Calculated properties

the aqueous half-reaction [MoOCl2(H2O)3] + e⁻ ⇌ [MoCl2(OH)2(H2O)2]⁻ by ωB97M-V/C-PCM//B3LYP-D4 with no outer waters and a literature proton hydration energy (remark: the same calculation in ωB97M-V/SMD missed its lab check) → standard-state reduction potential referenced to SHE -0.39 V